vdW-DF-C09 predicts that tetragonal RbCl2F (P4/mmm) has a wavenumber of the lowest-lying optical phonon at the Brillouin zone centre (negative if imaginary) of 54.85 1/cm.
PBEsol gives trigonal Cu2Al3 (P-3m1) (+2% uniaxial strain parallel to [11-20]) a wavenumber of the lowest-lying optical phonon at the Brillouin zone centre (negative if imaginary) of 112.2 1/cm.